First-principles data

vdW-DF3-opt1 predicts that Pb3CdSn2Te6 (Amm2) has a mean atomic volume of 31.9 Å3/atom.
DFT (PBEsol) gives ScAlN2 (R3m) a mean atomic volume of 12.3 Å3/atom.
HSE12s predicts that ordered Ba₅In₀.₅Ga₀.₅ (I4/mmm) has a mean atomic volume of 57.1 Å3/atom.
r2SCAN+rVV10 predicts that HfSnO4 (I41/a) has a mean atomic volume of 11.2 Å3/atom.
r2SCAN+SOC gives ZrTiTa2Si2 (I4mm) a mean atomic volume of 17.4 Å3/atom.
DFT (r2SCAN) predicts that AgLi₂S₄Sb (I4̄2m) has a mean atomic volume of 22.4 Å3/atom.
MACE-MPA-0 (machine-learned potential) gives IrLa₂ (Pnnm) a mean atomic volume of 33.6 Å3/atom.
hybrid DFT (HSE06) gives ScRhZn4 (F-43m) a mean atomic volume of 14.6 Å3/atom.
BEEF-vdW gives Ge₂Pb₃Sn₅ (Imm2) a mean atomic volume of 37.3 Å3/atom.
OFR2 gives Cu₂MgSc (Fm3̄m) (-1% biaxial strain parallel to (111)) a mean atomic volume of 15.5 Å3/atom.
DFT-LDA predicts that HfTiAu2 (P4mm) (at 5 GPa) has a mean atomic volume of 16.7 Å3/atom.
r2SCAN+D3(BJ) predicts that AtCaF (P4/nmm) has a mean atomic volume of 25.4 Å3/atom.